Calculated properties

At the r²SCAN level, lithium calcium thallium nitride (Li₂Ca₇TlN₂) in Cmmm shows an avg. Im ε_inter for λ from 800 to 2500 nm of 14.
According to r²SCAN, CaNi₄Zn intermetallic in P-6m2 has a DOS at the Fermi level of 0.96 per eV per atom.
According to r²SCAN, Sc₂GaSn intermetallic in P2₁/m has an ε″ (interband, 3 eV) of 11 and an ε″ (interband, 5 eV) of 11.
At the r²SCAN level, dihafnium silicide in P6₃/mmc (remark: metallic, and in good metals electrons carry most of the heat) shows a κel at room temperature from the Wiedemann–Franz relation of 22 W/(m·K), a B/G of 1.93, a speed of longitudinal sound waves of 4.48 km s⁻¹, a transverse sound velocity of 2.48 km s⁻¹, an average acoustic velocity of 2.76 km s⁻¹, a Debye temperature of 313 K and a minimum lattice thermal conductivity κ_min of 0.76 W/(m·K).
According to HSE, C₁₄H₁₈N₄O₄ in P2₁/c has a calculated electronic band gap of 4.88 eV.
According to r2SCAN+U shifted to the HSE06 gap, NaMnVO4 in Pnma has a na(589 nm) of 2.13, a refractive index n along [010] at λ = 589 nm of 2.08 and an index of refraction along c at a wavelength of 589 nm of 2.15.
According to r2SCAN+rVV10, Na₃Sc₂SbTe₆ in C2/m has an energy above the convex hull of 2 meV/atom, a cohesive energy Ec of 3.59 eV per atom, a ρ of 4.93 g/cm^3 and a SOC-corrected formation energy of -1.105 eV per atom.
According to r²SCAN, potassium barium osmium oxide (K₂BaOsO₅) in Immm has a hole mass along the a-axis of 7.8 mₑ, a hole effective mass along [010] of 8.4 mₑ and a hole effective mass along the c axis of 40 mₑ.
According to r2SCAN + SOC, C₁₆H₁₈N₄S₂ in P2₁/c has a valence-band spin splitting Δv of 0.00 meV, a spin-splitting parameter α of the valence band of 0.00 eV Å, a conduction-band spin splitting of 0.00 meV and a spin-splitting coefficient α for conduction electrons of 0.00 eV Å.
At the r²SCAN level, strontium indium ruthenium oxide (Sr₂InRuO₆) in Fm-3m shows an average spin moment per Ru atom including induced moments of 2.92 μB.
At the r²SCAN level, Ni₂RhPt intermetallic in I4/mmm shows an ε″ (interband, 3 eV) of 12 and an ε″ (interband, 5 eV) of 4.9.
According to r²SCAN, Ce7Ni3 in P63mc has an unscreened Drude plasma energy of 1.12 eV, a minimum unscreened plasma energy over polarizations of 1.03 eV, an energy of the lowest plasmon mode of 10.83 eV, a −ε1/ε2 at 633 nm of 0.27, a total solar absorptance of an opaque surface of 35 % and a T_vis of a 10 nm film of 20 %.